Calculated properties

According to r²SCAN, a free-standing 1.3 nm thick (0001) film of TaN (tantalum mononitride) (#187) (9 atomic planes, Ta termination on each side, ordered H adsorption on the top surface at 6.7 atoms nm⁻², [1-100] transport at 300 K) (remark: not checked against measurements; a slightly lower magnetic state may exist) has a G_ball/W (ΔEF = -0.2 eV) of 6.97 G₀/nm, a G_ball/W (ΔEF = -0.1 eV) of 5.98 G₀/nm, a G_ball/W (ΔEF = +0.1 eV) of 4.23 G₀/nm and a G_ball/W (ΔEF = +0.2 eV) of 4.05 G₀/nm.
According to RPBE on rescaled r2SCAN geometries, a free-standing 2.91 nm thick (110) film of OsSi (osmium monosilicide) (#221) (14 atomic layers thick, [1-10] transport direction, T = 300 K) (remark: not checked against measurements) has a ballistic conductance normalised to width of 15.5 G₀/nm, a conductance per unit cross-section in the ballistic limit of 0.410 ×10¹⁵ S/m², a ballistic conductance per area normalized to the bulk value of 0.853 and a σ/σ_bulk (same constant τ) of 0.565.
At the PBEsol on rescaled r2SCAN geometries level, a free-standing 1.13 nm thick (11-20) film of MoP (molybdenum monophosphide) (#187) (7 atomic planes, ordered array of 5.6 N adatoms per nm² on the upper surface, at 300 K, current flow in the [1-100] direction) (remark: not checked against measurements; functionals differ widely on its moments) shows a G_ball/W (ΔEF = -0.2 eV) of 4.20 G₀/nm, a G_ball/W (ΔEF = -0.1 eV) of 4.44 G₀/nm, a G_ball/W (ΔEF = +0.1 eV) of 4.60 G₀/nm and a G_ball/W (ΔEF = +0.2 eV) of 3.84 G₀/nm.
According to PBEsol on rescaled r2SCAN geometries, a free-standing 1.38 nm thick (010) film of PdSi (palladium monosilicide) (#62) (8 atomic layers thick, [001] transport direction, T = 300 K) (remark: not checked against measurements) has a ballistic conductance normalised to width of 5.45 G₀/nm, a conductance per unit cross-section in the ballistic limit of 0.308 ×10¹⁵ S/m², a ballistic conductance per area normalized to the bulk value of 0.665 and a σ/σ_bulk (same constant τ) of 0.353.
According to r²SCAN, a free-standing 2.98 nm thick (001) film of TiSi2 (titanium disilicide) (#70) (axes chosen so that a < b < c, 14-atomic-layer slab, ordered hydrogen overlayer on the upper surface, coverage 5.1 atoms nm⁻², 300 K, current in the [1-10] direction) (remark: not checked against measurements) has a G_ball/W (ΔEF = -0.2 eV) of 19.7 G₀/nm, a G_ball/W (ΔEF = -0.1 eV) of 18.6 G₀/nm, a G_ball/W (ΔEF = +0.1 eV) of 16.9 G₀/nm and a G_ball/W (ΔEF = +0.2 eV) of 17.4 G₀/nm.
According to r²SCAN, a free-standing 1.12 nm thick (110) film of W (wolfram) (#229) (5 atomic planes, ordered array of 7 N adatoms per nm² on the upper surface, at 300 K, current flow in the [001] direction) (remark: not checked against measurements) has a ballistic conductance normalised to width of 12.3 G₀/nm, a conductance per unit cross-section in the ballistic limit of 0.852 ×10¹⁵ S/m², a ballistic conductance per area normalized to the bulk value of 0.973, a σ/σ_bulk (same constant τ) of 0.649 and a ballistic conductance normalized to the clean-film value in the same crystallographic direction of 0.699.
At the PBEsol + non-self-consistent spin-orbit coupling on rescaled r2SCAN geometries level, a free-standing 0.46 nm thick (10-10) film of Al3Ir (#194) (4 atomic layers, Al-terminated on both sides, T = 300 K, transport along [0001]) (remark: not checked against measurements; partly reconstructed from the ideal cut) shows a ballistic conductance normalised to width of 2.91 G₀/nm, a conductance per unit cross-section in the ballistic limit of 0.488 ×10¹⁵ S/m², a ballistic conductance per area normalized to the bulk value of 1.29 and a σ/σ_bulk (same constant τ) of 1.14.
According to RPBE on rescaled r2SCAN geometries, a free-standing 0.44 nm thick (101) film of Al3Zr (I4/mmm) (D023 structure, 9 atomic layers, both faces Al-terminated and cut 0.49 Å above the next Al layer, 300 K, current along [010]) (remark: not checked against measurements; the relaxation wasn't fully converged; functionals differ widely on its moments) has a ballistic conductance normalised to width of 3.24 G₀/nm, a conductance per unit cross-section in the ballistic limit of 0.566 ×10¹⁵ S/m², a ballistic conductance per area normalized to the bulk value of 1.32 and a σ/σ_bulk (same constant τ) of 0.524.
According to RPBE on rescaled r2SCAN geometries, a free-standing 1.88 nm thick (112) film of Al3Hf (#139) (D0₂₂ structure, 8 atomic layers, 300 K, current along [11-1]) (remark: not checked against measurements) has a ballistic conductance normalised to width of 8.44 G₀/nm, a conductance per unit cross-section in the ballistic limit of 0.344 ×10¹⁵ S/m², a ballistic conductance per area normalized to the bulk value of 0.725 and a σ/σ_bulk (same constant τ) of 0.454.
At the PBEsol on rescaled r2SCAN geometries level, a free-standing 0.63 nm thick (110) film of PtAl2 (platinum dialuminide) (#225) (3 atomic layers thick, [1-10] transport direction, T = 300 K) (remark: not checked against measurements) shows a G_ball/W (ΔEF = -0.2 eV) of 5.77 G₀/nm, a G_ball/W (ΔEF = -0.1 eV) of 6.54 G₀/nm, a G_ball/W (ΔEF = +0.1 eV) of 5.41 G₀/nm and a G_ball/W (ΔEF = +0.2 eV) of 5.03 G₀/nm.
According to RPBE on rescaled r2SCAN geometries, a free-standing 0.66 nm thick (101) film of Ru2Al3 (#139) (11-layer slab, Al-terminated on both sides, outermost Al–Al interlayer spacing 0.58 Å before relaxation, transport along [1-1-1] at 300 K) (remark: not checked against measurements) has a ballistic conductance normalised to width of 3.22 G₀/nm, a conductance per unit cross-section in the ballistic limit of 0.372 ×10¹⁵ S/m², a ballistic conductance per area normalized to the bulk value of 1.16 and a σ/σ_bulk (same constant τ) of 1.02.
According to r2SCAN on rescaled PBEsol geometries, a free-standing 3.96 nm thick (0001) film of Co (P63/mmc) (20 atomic layers, 300 K, current along [11-20]) (remark: not checked against measurements) has a ballistic conductance normalised to width of 53.5 G₀/nm, a conductance per unit cross-section in the ballistic limit of 1.04 ×10¹⁵ S/m², a ballistic conductance per area normalized to the bulk value of 0.977, a σ/σ_bulk (same constant τ) of 1.01 and a percentage of ballistic conductance carried by majority-spin electrons of 53 %.
According to PBEsol on rescaled r2SCAN geometries, a free-standing 0.92 nm thick (010) film of Ni2Si (Pnma) (5 atomic layers, 300 K, current along [100]) (remark: not checked against measurements) has a ballistic conductance normalised to width of 7.18 G₀/nm, a conductance per unit cross-section in the ballistic limit of 0.602 ×10¹⁵ S/m², a ballistic conductance per area normalized to the bulk value of 0.879 and a σ/σ_bulk (same constant τ) of 0.610.
According to RPBE on rescaled r2SCAN geometries, a free-standing 1.18 nm thick (111) film of Mo (molybdenum) (#229) (13 atomic planes, ordered array of 5.8 H adatoms per nm² on the upper surface, at 300 K, current flow in the [1-21] direction) (remark: not checked against measurements) has a ballistic conductance normalised to width of 7.28 G₀/nm, a conductance per unit cross-section in the ballistic limit of 0.474 ×10¹⁵ S/m², a ballistic conductance per area normalized to the bulk value of 0.392, a σ/σ_bulk (same constant τ) of 0.126 and a ballistic conductance normalized to the clean-film value in the same crystallographic direction of 0.948.
At the RPBE on rescaled r2SCAN geometries level, a free-standing 0.62 nm thick (110) film of Al2Sc (#227) (5 atomic layers, Al-terminated on both sides, T = 300 K, transport along [001]) (remark: not checked against measurements; functionals differ widely on its moments) shows a ballistic conductance normalised to width of 5.68 G₀/nm, a conductance per unit cross-section in the ballistic limit of 0.698 ×10¹⁵ S/m², a ballistic conductance per area normalized to the bulk value of 1.33 and a σ/σ_bulk (same constant τ) of 1.11.
At the PBEsol on rescaled r2SCAN geometries level, a free-standing 3.89 nm thick (010) film of HfSi2 (hafnium disilicide) (#63) (26 atomic planes, Si termination top and bottom, bulk-truncated d12(Si–Hf) = 2.10 Å, 300 K, I ∥ [100]) (remark: not checked against measurements) shows a ballistic conductance normalised to width of 17.3 G₀/nm, a conductance per unit cross-section in the ballistic limit of 0.348 ×10¹⁵ S/m², a ballistic conductance per area normalized to the bulk value of 0.927 and a σ/σ_bulk (same constant τ) of 0.784.
According to r²SCAN, a free-standing 1.82 nm thick (111) film of Nb (niobium metal) (#229) (19 atomic layers thick, [1-21] transport direction, T = 300 K) (remark: not checked against measurements; magnetic here, unlike the bulk, perhaps spuriously; functionals differ widely on its moments) has a ballistic conductance normalised to width of 14.0 G₀/nm, a conductance per unit cross-section in the ballistic limit of 0.596 ×10¹⁵ S/m², a ballistic conductance per area normalized to the bulk value of 0.321, a σ/σ_bulk (same constant τ) of 0.150 and a percentage of ballistic conductance carried by majority-spin electrons of 50 %.
According to r²SCAN, a free-standing 0.57 nm thick (001) film of TaP (I41md) (4 atomic layers, unlike faces with the top one Ta-terminated, with 9 H atoms/nm² adsorbed in an ordered layer on the top face, 300 K, current along the more conductive in-plane <100> axis) (remark: not checked against measurements; the relaxation wasn't fully converged; magnetic here, unlike the bulk, perhaps spuriously; functionals differ widely on its moments) has a G_ball/W (ΔEF = -0.2 eV) of 4.03 G₀/nm, a G_ball/W (ΔEF = -0.1 eV) of 3.57 G₀/nm, a G_ball/W (ΔEF = +0.1 eV) of 3.44 G₀/nm and a G_ball/W (ΔEF = +0.2 eV) of 3.72 G₀/nm.
At the PBEsol on rescaled r2SCAN geometries level, a free-standing 1.13 nm thick (10-11) film of NbSi2 (niobium disilicide) (#180) (29-layer slab, Si-terminated on both sides, outermost Si–Si interlayer spacing 0.67 Å before relaxation, transport along [1-210] at 300 K) (remark: not checked against measurements; partly reconstructed from the ideal cut) shows a G_ball/W (ΔEF = -0.2 eV) of 2.34 G₀/nm, a G_ball/W (ΔEF = -0.1 eV) of 2.14 G₀/nm, a G_ball/W (ΔEF = +0.1 eV) of 2.77 G₀/nm and a G_ball/W (ΔEF = +0.2 eV) of 2.79 G₀/nm.
According to RPBE on rescaled r2SCAN geometries, a free-standing 1.95 nm thick (100) film of TiSi (titanium monosilicide) (#62) (24 atomic planes, Ti termination top and bottom, bulk-truncated d12(Ti–Si) = 0.86 Å, 300 K, I ∥ [001]) (remark: not checked against measurements; very sensitive to the Fermi level) has a ballistic conductance normalised to width of 4.99 G₀/nm, a conductance per unit cross-section in the ballistic limit of 0.196 ×10¹⁵ S/m², a ballistic conductance per area normalized to the bulk value of 0.834 and a σ/σ_bulk (same constant τ) of 0.502.
According to r2SCAN on rescaled PBEsol geometries, a free-standing 1.13 nm thick (111) film of Pt (Fm-3m) (5 atomic layers, with 7.5 Cl atoms/nm² adsorbed in an ordered layer on the top face, 300 K, current along [10-1]) (remark: not checked against measurements; the adsorbed atoms are so close that they probably repel and overlap) has a ballistic conductance normalised to width of 20.2 G₀/nm, a conductance per unit cross-section in the ballistic limit of 1.38 ×10¹⁵ S/m², a ballistic conductance per area normalized to the bulk value of 0.677, a σ/σ_bulk (same constant τ) of 0.405 and a ballistic conductance normalized to the clean-film value in the same crystallographic direction of 0.744.
According to r²SCAN, a free-standing 0.66 nm thick (0001) film of TaSi2 (P6222) (3 atomic layers, 300 K, current along [10-10]) (remark: not checked against measurements) has a G_ball/W (ΔEF = -0.2 eV) of 6.62 G₀/nm, a G_ball/W (ΔEF = -0.1 eV) of 6.75 G₀/nm, a G_ball/W (ΔEF = +0.1 eV) of 5.54 G₀/nm and a G_ball/W (ΔEF = +0.2 eV) of 5.33 G₀/nm.
According to r²SCAN, a free-standing 1.14 nm thick (110) film of WSi2 (tungsten silicide) (#139) (5 atomic planes, ordered array of 5.6 O adatoms per nm² on the upper surface, at 300 K, current flow in the [1-1-1] direction) (remark: not checked against measurements) has a ballistic conductance normalised to width of 5.19 G₀/nm, a conductance per unit cross-section in the ballistic limit of 0.354 ×10¹⁵ S/m², a ballistic conductance per area normalized to the bulk value of 2.32, a σ/σ_bulk (same constant τ) of 0.913 and a ballistic conductance normalized to the clean-film value in the same crystallographic direction of 0.879.
At the RPBE on rescaled PBEsol geometries level, a free-standing 1.2 nm thick (111) film of Ni (nickel) (#225) (6 atomic layers thick, [1-21] transport direction, T = 300 K) (remark: not checked against measurements) shows a G_ball/W (ΔEF = -0.2 eV) of 23.6 G₀/nm, a G_ball/W (ΔEF = -0.1 eV) of 23.3 G₀/nm, a G_ball/W (ΔEF = +0.1 eV) of 24.2 G₀/nm and a G_ball/W (ΔEF = +0.2 eV) of 21.6 G₀/nm.